hydrogen-terminated silicon (111) with one Si-H bond per top-layer atom, etch step (*Si)SiH2(OH) + H(g) → *Si• + SiH3(OH)(g) (H• breaking the last Si-Si back bond), periodic slab with a lateral area of 1.15 nm² by HSE06-D3(BJ)//r2SCAN+rVV10 with a ωB97M-V cluster correction (remark: r2SCAN+rVV10 missed its lab check on barriers; a state may be no true minimum; no saddle was found; semilocal DFT tends to lower or remove radicals' barriers) → overall energy barrier (largest increase from any state to a subsequent one, including desorption) 0.28 eV
α-quartz SiO2(0001) with 9.7 geminal silanols per nm², etch step (*O)SiF3 + NH3(g) → *OH + SiF3(NH2)(g) (NH3 breaking the last Si-O back bond; once the site has reacted with 1 HF), 1.44 nm² cell by r2SCAN+rVV10 (remark: this method missed its lab check on barriers; a better way to the gas may need less; a higher saddle may lie on the way) → overall energy barrier (largest increase from any state to a subsequent one, including desorption) 1.71 eV
Ru(0001) with its terrace covered by 1.0 F per nm², etch step *RuOF2 + *F → RuOF3(g) (the Ru is an adatom, and takes F from the terrace), lateral cell area of 1.01 nm² by rev-vdW-DF2//r2SCAN+rVV10 (remark: not checked against measurements; the open-shell product is less sure) → overall barrier including desorption (largest rise from any state to a later one) 4.74 eV
Rh(111) with its terrace covered by 6.0 Cl per nm², etch step *RhCl + *Cl → RhCl2(g) (the Rh is an adatom, and takes Cl from the terrace), lateral cell area of 0.99 nm² by r2SCAN+rVV10 (remark: not checked against measurements; another form of the site takes a further ligand with no barrier; other bonds change too; r2SCAN+rVV10's magnetism here may be an artefact; the open-shell product is less sure) → overall barrier including desorption (largest rise from any state to a later one) 4.01 eV